DFT results

| crystal | symmetry | system | functional | remark | result |
|---|---|---|---|---|---|
| amorphous HfO2 surface at a coverage of 6.7 F atoms per nm² | - | C atom (bonded to 3 H and N; one of 6 alike) of intact adsorbed HfCp(NMe2)3, coverage 0.84 per nm² | HSE06 ΔSCF on r2SCAN+rVV10 geometries | its lab check passed, but had no case like this; one small patch, and a learned potential made the glass; the surface is metastable, as it has a lower form | BE(C 1s) relative to E_vac of the surface prior to adsorption (single-line experimental calibration) 291.17 eV |
| amorphous InGaZnO4 | - | reaction Zn-O + H2 → Zn-H + H-O of one molecule with one Zn-O bond, at one 1.97 Å bond picked for a low transition state, with the attacked Zn bonded to 4 O, and the leaving O to 2 Zn and 2 In at angles of 84°, 113° and 166° to the bond | r2SCAN on r2SCAN+rVV10 geometries | not checked against measurements; a learned potential made the glass; the search is unsure in glasses with a metal | pre-reaction complex (PRC) formation energy from the free gas molecule and the empty glass host 0.28 eV |
| ordered Mg0.125Zn0.875Se | F-43m, No. 216 | interstitial copper (Cu_i), an ordered alloy, in the growth that favours it most, with chemical potentials relative to the elements of 0 eV for Cu | r2SCAN with HSE06 band edges + a hydrogenic model with r2SCAN's band mass | a lower state may be missing; not checked against measurements | defect formation energy of the 0 charge state for EF at the valence band edge 2.44 eV |
| amorphous InGaZnO_x (In/Ga/Zn molar ratio 3/2/1) | - | O atom (neighbours Ga at 1.87 Å (which has 4 O), Ga at 1.93 Å (4 O), In at 2.13 Å (6 O); 1.46 Å from the defect) at an O vacancy (charge +2; the missing O was bonded to 1 In and 2 Ga; nearest metals Ga at 1.7 Å, In at 2.4 Å, Ga at 2.9 Å, Ga at 3.0 Å and In at 3.4 Å) | DFT-r2SCAN | not checked against measurements; a learned potential made the glass; includes a lasting rearrangement of the glass; without the cell's charged background, about 0.2 eV higher per unit of positive charge; with the core hole its sign may differ | O 1s binding energy shift in the initial-state approximation, relative to the O mean in the pristine film 0.61 eV; initial-state oxygen 1s core-electron binding energy minus that of the same atom without the defect 0.52 eV |